Within PET-MAD-S 1.6 (machine-learned potential), C₂InMgZr₄ (space group No. 187) (remark: doubtful: the cell is unstable against strain in DFT) is found to have an elastic tensor component C44 of 37.26 GPa, a Hill-averaged Poisson ratio of 0.243, a longitudinal acoustic velocity (polycrystalline average) of 5.250 km/s, an aggregate shear-wave velocity VS of 3.058 km/s and an elastic Debye temperature θD of 379.7 K.
GaInO₃ II (under biaxial strain of -0.8% in the (112̄0) plane) was studied in CAM-B3LYP, where its calculated minimum direct energy gap equals 6.718 eV. When unstrained GaInO3 (β-Ga2O3 type, C2/m) is measured, the band gap is 3.3 eV (approximate).
Ru3ZnSi2 (space group P4/mmm) was studied in PBEsol (remark: without LO-TO splitting), where its top zone-centre optical mode equals 389 1/cm.
Within vdW-DF3-opt2, D03 AlCu₃ is found to have a density of states N(E) averaged over approximately EF ± 0.2 eV of 0.267 states/eV per atom and an average Fermi velocity of 11.80 10⁵ m/s.